Calculated properties

compound  space group  functional  remark  magnetic moment per atom [μ_B/atom]
TiTaNi6  P-6m2  r2SCAN meta-GGA  -  0.00
As3 Sc6 Se2  C2/m  r2SCAN meta-GGA  -  0.00
Cs1 Dy1 O2  P63/mmc  r2SCAN meta-GGA  4f moments left out  0.00
B2 Fe5 Y1  P4/mmm  r2SCAN meta-GGA  the magnetic order is undecided  0.33
Er3 Ga4 Ni2  C2/m  r2SCAN meta-GGA  4f moments left out  0.00
C2 Sc2 W1  C2/m  r2SCAN meta-GGA  the magnetic order is undecided  0.07
PrPd4Ag  P4/mmm  r2SCAN meta-GGA  4f moments left out  0.00
Cu3Au-type MnPd3  -  r2SCAN meta-GGA  the magnetic order is undecided  0.00
Al6 Co1  Cmcm  r2SCAN meta-GGA  -  0.00
C2 Ta1 Ti1  I41/amd  r2SCAN meta-GGA  -  0.00
MnNi5As  P4/mmm  r2SCAN+rVV10  -  0.70
Y2CS  P63/mmc  r2SCAN meta-GGA  -  0.00
Al1 Cu1 Ge1 S4  I-4  r2SCAN+D4  -  0.00
Ga2 N1 Zr3  P4132  r2SCAN meta-GGA  the magnetic order is undecided  0.10
Na9ScMo6O24  R-3  r2SCAN meta-GGA  -  0.00
As1 Ba4 O1 Sb1  I4mm  r2SCAN+rVV10  -  0.00